HSE06 gives a Ba-on-Ga substitution (Ba(Ga)) in ordered Ga₀.₇₅Al₀.₂₅P (P4̄3m) (ordered structure, atoms exchanged with the bulk elements) (remark: not checked against measurements) a midgap formation energy of 2.46 eV, a favored charge state for the Fermi level at the gap center of -1 e, a formation energy in the +1 charge state with the Fermi level at the valence band maximum of 2.31 eV, a formation energy in the 0 charge state with the Fermi level at the valence band maximum of 2.64 eV and a formation energy in the -1 charge state with the Fermi level at the valence band maximum of 3.60 eV.
DD-PBE0 on HSE06 geometries gives a Ta-on-Si substitution (Ta(Si)) in zinc-blende Si₀.₅Ge₀.₅ (F4̄3m) (an ordered alloy, charge 0, spin 1/2, about D2d symmetry, nucleus: Ge with 4 Si at 2.39 to 2.40 Å, 6.07 Å from the atom with the most spin, mean of 8 alike) (remark: the isotropic part lacks core polarization) a ⁷³Ge isotropic HF parameter a of -0.42 MHz and an anisotropic ⁷³Ge hyperfine coupling constant b (A∥ = a + 2b) of -0.10 MHz.
r2SCAN-D4/SMD//B3LYP-D4 gives the wet-etch step in which aqueous HF₂⁻ breaks the Si-H bond of SiGeSn (modeled as the cluster Si(SiH₃)(SnH₃)(OH)-H) (microsolvated by 3 extra waters, 1 mol/L etchant, associative route) (remark: this method missed its lab check) an overall free-energy barrier ΔG‡ (25 °C, largest climb from the reactants or any earlier minimum) of 51.3 kJ/mol and a decadic logarithm of the Eyring–Polanyi rate per bond in s⁻¹ at 25 °C with etchant at 1 mol dm⁻³ of 3.8.
harmonic transition-state theory on r2SCAN+rVV10//rev-vdW-DF2 predicts that the reaction Si2H6* → SiH3SiH2* + H* on Si-terminated C54-TiSi2(111) precovered with 3.9 (Cp) per nm² (1.82 nm² cell) (remark: the same calculation in rev-vdW-DF2 missed its lab check on clean surfaces' barriers; the layer has a lower arrangement that the search missed; the saddle has no imaginary mode on a rigid slab; getting through the layer probably has a higher barrier) has a base-10 logarithm of the forward reaction rate constant in s⁻¹ at 200 °C of 3.4, a base-10 logarithm of the forward reaction rate constant in s⁻¹ at 300 °C of 4.6, a base-10 logarithm of the forward reaction rate constant in s⁻¹ at 400 °C of 5.4 and a log10 γ (reaction probability per gas-phase collision with the surface, no blocking by the layer, 300 °C) of -8.0.
HSE06 predicts that vanadium on Mo's site beside O on Te's site in free-standing monolayer 2H-MoTe2 (remark: such values missed their lab check) has a trap level E_t − E_v (1+/0) of -0.11 eV, a trap depth E_c − E_t (1+/0) of 1.68 eV, a vacuum-referenced (+1/0) charge transition level of -5.33 eV, a trap level E_t − E_v (0/1−) of 0.68 eV, a trap depth E_c − E_t (0/1−) of 0.89 eV and a vacuum-referenced (0/-1) charge transition level of -4.53 eV.
ωB97M-V//ωB97X-D3(BJ) gives gaseous Ru(cyclo[C(CHCH3)CHCHCHCH])(cyclo[CHCHCHCHN]) a 2S + 1 of the lowest-energy spin state of 2.
LAK on r2SCAN geometries predicts that Ta-doped β-Ga₂O₃ (C2/m, 8.33% of Ga sites substituted, 3.2×10²¹ cm⁻³) (periodically repeated neutral dopants, site with 6 O neighbors and point symmetry m, r2SCAN lattice constants of the pristine host, no SOC) (remark: not checked against measurements; dopant states pin the Fermi level, so the carrier count is an estimate) has a ΔE on doping (lowest sublevel of the split CB edge, majority spin) of -0.049 eV, a spectral weight of the lowest sublevel of the split conduction band edge (majority spin) of 68 %, a ΔE on doping (2nd-lowest sublevel of the split CB edge, majority spin) of 0.406 eV and a percentage spectral weight of the second-lowest split CBM level, majority-spin channel of 27 %.
r2SCAN + T-matrix predicts that a Mn-on-Al substitution (Mn(Al)) in aluminium nitride (AlN) (uncharged, 4 unpaired e⁻) (remark: not checked against measurements; leaves out scattering by the defect's spin or reorientation) has a lowest resonance frequency in phonon scattering from the phase shifts, including broad resonances of 5.3 THz.
RPBE + transition-state theory with r2SCAN vibrations predicts that an Ir adatom on the (210) surface of fcc Ir (ideal truncation of the bulk crystal) (remark: the same calculation in r2SCAN missed its lab check; this ideal face wouldn't be stable in equilibrium) has a log10 of the defect diffusion coefficient in cm²/s at 300 °C perpendicular to [001] of -15.3.
RPBE gives the fluorine-containing Σ = 3 (112)[11̄0] symmetrical tilt boundary in face-centred cubic Al (GB solute coverage = 1.28 atoms nm⁻²) (remark: the same calculation in r2SCAN missed its lab check) an energy change on moving the solute from its most stable bulk Al site to the most stable segregation site (negative if bound) of -0.47 eV.
LC-ωPBE + transition-state theory with a kT/h prefactor gives an O₂Si≡Si• centre near the SiO₂/Si(111) interface (1.4 Å into the amorphous SiO2 from interface 1, total charge 0, reaction: Si• + HF → Si-F + H) (remark: one path at one site in one model; the released atom ends up bonded, not free; not checked against measurements) a log₁₀ of the forward reaction rate (s⁻¹) including zero-point energy at 125 °C of 8.7 and a log₁₀ of the forward reaction rate (s⁻¹) including zero-point energy at 400 °C of 10.6.
harmonic transition-state theory on r2SCAN+rVV10//rev-vdW-DF2 gives Hf(HF)(NH)F₃* dissociation into Hf(NH)F₃* and HF* on the Hf/N-terminated HfN(100) surface (remark: the same calculation in rev-vdW-DF2 missed its lab check on barriers; freeing the products takes more than this barrier; a reactant or product has no intact minimum) a base-10 logarithm of the forward reaction rate constant in s⁻¹ at 200 °C of 8.0, a base-10 logarithm of the forward reaction rate constant in s⁻¹ at 300 °C of 8.8 and a base-10 logarithm of the forward reaction rate constant in s⁻¹ at 400 °C of 9.5.
r2SCAN+rVV10 gives the reaction Ga-O + HBr → Ga-Br + H-O of one molecule with one Ga-O bond in amorphous Ga2O3 (at one 1.84 Å bond picked as typical, with the attacked Ga bonded to 4 O, and the leaving O to 3 Ga at angles of 114° and 114° to the bond) (remark: a learned potential made the glass; other bonds change too; the molecule falls apart with no barrier; the attacked bond doesn't fully break; includes a lasting rearrangement of the glass) a zero-point vibrational energy correction to the reaction energy (isolated molecule and bare glass as reactants) of 0.17 eV.
LAK on r2SCAN geometries predicts that an O atom (bonded to 2 In and 2 Ga at 1.96 to 2.20 Å) in amorphous InGaO_x (In/Ga = 3/1) (pristine structure from quench run 8) (remark: such values missed their lab check; a learned potential made the glass) has a ¹⁷O quadrupole coupling C_Q (eQV_zz/h) of 2.67 MHz.
ωB97M-V/C-PCM//B3LYP-D4 predicts that the wet-etch reaction in which aqueous OH⁻ breaks the Si-Si bond of silicon modeled as a SiF₃-SiH₂OH cluster (microsolvated by 3 extra waters, 1 mol/L etchant, associative route) (remark: this method missed its lab check; the change with temperature is unreliable) has a decadic logarithm of the Eyring–Polanyi rate per bond in s⁻¹ at 80 °C with etchant at 1 mol dm⁻³ of -0.8.
LAK on r2SCAN geometries gives an O atom (neighbours Ga at 1.93 Å (which has 4 O), In at 2.22 Å (6 O), Zn at 2.22 Å (4 O), In at 2.34 Å (6 O); 3.91 Å from the defect) at an O vacancy (charge +2; the missing O was bonded to 1 In and 2 Ga; nearest metals In at 1.9 Å, Ga at 2.5 Å, Ga at 2.6 Å, Ga at 3.0 Å and Ga at 3.3 Å) in In-Ga-Zn oxide (amorphous, 2:3:1 metal atomic ratio) (remark: such values missed their lab check; a learned potential made the glass) a ¹⁷O quadrupole coupling C_Q (eQV_zz/h) of 2.80 MHz and an asymmetry η_Q of the quadrupole coupling tensor of 0.68.